First-principles data

- wurtzite ZnO (P63mc), C on Zn's site, charge +2, C relaxed off the site, no free-carrier scattering, averaged over directions: HSE06 (partly with r2SCAN force constants) + T-matrix and Boltzmann transport (remark: the same calculation in r2SCAN missed its lab check on dopants that give free carriers; the defect's scattering is probably a little low; rough, as an atom is too loosely held to be harmonic) critical defect density nc for a 10% loss of lattice thermal conductivity (LTC) at room temperature 1.6e+18 cm^-3, critical defect density nc for a 50% loss of lattice thermal conductivity (LTC) at room temperature 3e+19 cm^-3
- Na and Al co-doped wurtzite ZnO (8.33% and 8.33% of cation sites, respectively), unstressed, disorder represented by a single Zn40Na4Al4O48 quasirandom cell: HSE06 (remark: the same calculation in r2SCAN+rVV10 missed its lab check) ion-clamped dielectric constant perpendicular to c 3.51, εzz^∞ (z ∥ c) 3.56
- beta-IrSn4, DFT-r2SCAN optimised crystal structure: r2SCAN ⟨vF⟩ 7.22 ×10⁵ m/s
- a-Si3N4 with an areal density of 4.3 per nm² for NH2 and 4.3 per nm² for NH, reaction N-H* + Hf(MeCp)2Me2 → N-Hf(MeCp)2Me* + CH4 (Hf(MeCp)2Me2 = dimethylbis(methylcyclopentadienyl)hafnium) at a full inhibitor layer of acetic acid (bound by AcOH + NH2* → C2H3O2* + NH3; 4.3 per nm²), less one molecule per cell,, 1.16 nm² supercell, gas pressure 10 Pa: transition-state theory on ωB97M-V//r2SCAN+rVV10 (remark: not checked against measurements; crowded by its periodic images; its edge-sharing tetrahedra may be unusually reactive; one patch of a glass that a learned potential made; the slab has a lower form; with estimated vibrations) log k (base 10, k in s⁻¹) for the surface reaction from the adsorbed state at 250 °C -7.0
- N substituted for one Mo atom 0.1 Å beneath the Mo/Si-terminated tetragonal MoSi2(110) surface, nitrogen relaxes away from the ideal site: rev-vdW-DF2 (remark: this method missed its lab check on pure metals; metastable, as the impurity lies over 1 eV lower away from the site) E_form(N_Mo) with respect to NH3(g) − 3/2 H2(g) and solid Mo 2.03 eV, ΔE_seg (this site minus the equivalent site at 4.6 Å depth) -2.84 eV
- CHC* → C2* + H* on Co/Si-terminated CoSi(100): rev-vdW-DF2 stretched C-H bond length in the TS geometry (bond breaking) 1.66 Å, magnitude of the TS imaginary frequency with the slab atoms held fixed 818 cm-1, net atomic Bader charges summed over the adsorbate in the transition state -1.38 e, ΔE_ZPE‡ for the forward reaction -0.14 eV
- initially bare TiN(100), after adsorbing 16.8 Br per nm², 0.71 nm² cell: r2SCAN+rVV10 (remark: a rebuilt layer, which a real surface needn't reach; the slab may be too thin) ⟨q_Bader⟩ before modification, surface Ti sites taking up 1 added Br 1.80 e, final-state mean Bader charge of surface titanium bonded to 1 added Br 1.93 e, mean d(Ti–N) of intact back bonds, pre-modification, surface Ti receiving 1 added Br 2.112 Å, avg. Ti-N back bond length, modified surface, intact bonds, surface Ti with 1 added Br 2.054 Å
- amorphous In-Ga-Zn oxide (In:Ga:Zn = 10:1:1), In atom (bonded to 5 O; 3.47 Å from the defect) at an O vacancy (charge +2; the missing O was bonded to 3 In; nearest metals In at 2.3 Å, In at 2.5 Å, In at 3.0 Å, In at 3.2 Å and In at 3.5 Å): r2SCAN (remark: not checked against measurements; a learned potential made the glass; without the cell's charged background, about 0.2 eV higher per unit of positive charge; with the core hole its sign may differ) In 1s BE shift (initial state only) vs. mean In BE of the defect-free film 0.15 eV, In 1s binding energy shift in the initial-state approximation, relative to the same atom without the defect 0.08 eV
- bare TiSi2 (C54) (001), tricarbonyl(trimethylenemethane)ruthenium adsorbed on a full inhibitor layer of acetylacetone (enol) (bound by Hacac → C5H7O2* + H*; 2.6 per nm²), less one molecule per cell,, in-plane cell area 1.57 nm²: transition-state theory on r2SCAN+rVV10 (remark: not checked against measurements; the slab has a lower form; with estimated vibrations) molecular desorption activation energy from the local Arrhenius slope at 250 °C 1.59 eV, log10 of the pre-exponential for desorption of the adsorbed molecule without reaction, in s⁻¹, at 250 °C 19.2, log10 k_des (k_des in s⁻¹) for desorption of the intact molecule at 150 °C 0.2, log10 k_des (k_des in s⁻¹) for desorption of the intact molecule at 250 °C 3.9, log10 k_des (k_des in s⁻¹) for desorption of the intact molecule at 350 °C 6.3
- ferroelectric orthorhombic hafnium dioxide, Al substitutional on Hf neighboring an O-site vacancy, lowest-energy structure taken separately for each charge: r2SCAN (remark: not checked against measurements) lowest principal value of the force dipole tensor at defect charge q = +1, Fermi level at the top of the valence band (positive when it dilates the crystal) -7.7 eV, intermediate principal value of the force dipole tensor (elastic dipole, positive for dilation of the crystal) in the +1 charge state, EF at the valence band top -0.4 eV, maximum principal elastic dipole, charge +1, EF − E_VBM = 0 (positive for expansion) 5.8 eV
- Mo(110) with Al in a quarter of its top layer: PBEsol (remark: the added element's arrangement is assumed) vacuum work function 4.61 eV
- amorphous SiO2 with a surface OH density of 4.1 nm⁻², etch step (*O)3SiCl + Cl2(g) → (*O)2SiCl2 + *OCl (Cl2 breaking the Si-O back bond), Si center with bond distances of 1.61, 1.63 and 1.64 Å to O and 2.01 Å to Cl before reaction, 1.64 Å bond cleaved, 1.45 nm² simulation cell: transition-state theory on HSE06-D3(BJ)//r2SCAN+rVV10 with a CCSD(T) cluster correction (remark: r2SCAN+rVV10 missed its lab check on barriers; a lower path may exist; one patch of a glass that a learned potential made; one site of one small amorphous model; the surface is metastable, as it has a lower form) log₁₀[r(1 Torr, 25 °C)/s⁻¹] for reaction from the gas phase (r per free site) -50.1, log₁₀[r(1 Torr, 250 °C)/s⁻¹] for reaction from the gas phase (r per free site) -27.5, log₁₀[r(1 Torr, 600 °C)/s⁻¹] for reaction from the gas phase (r per free site) -15.3, base-10 logarithm of the first-order rate constant in s⁻¹ for reaction of the adsorbed reactant at 25 °C -48.0, base-10 logarithm of the first-order rate constant in s⁻¹ for reaction of the adsorbed reactant at 250 °C -22.3, base-10 logarithm of the first-order rate constant in s⁻¹ for reaction of the adsorbed reactant at 600 °C -8.6
- gaseous MoCpH(CO)2, name: dicarbonyl(cyclopentadienyl)hydridomolybdenum: PBE0-D3(BJ)//ωB97X-D3(BJ) (remark: a ground state's spin is unsure) Eel(S = 1) − Eel(S = 0) 0.19 eV
- Hf0.25Zr0.75O2 with the monoclinic P21/c structure, Sr acceptors on 3.12% of the cation sublattice, O-site vacancies (1.56%) providing charge compensation, unstressed, disorder represented by a single Zr24Hf7SrO63 quasirandom cell: PBEsol (remark: not checked against measurements) average ion-clamped dielectric constant ε∞ 5.16
- amorphous InGaZnO4, O atom (bonded to 1 Ga and 2 Zn at 1.82 to 1.98 Å), defect-free, quenched sample 5: LAK on r2SCAN geometries (remark: such values missed their lab check; a learned potential made the glass) C_Q (e²qQ/h) of ¹⁷O 4.89 MHz
- clean rhodium (111) surface, reaction Me* + H* → CH4 (ligand's removal by adsorbed hydrogen; following CH4 → Me* + H*), in-plane supercell area 0.99 nm²: r2SCAN+rVV10 (remark: r2SCAN+rVV10's magnetism here may be an artefact; the reference surface isn't in its lowest form) ΔE_ZPE of activation 0.00 eV, ZPE correction to the reaction energy, with separated products as the final state 0.12 eV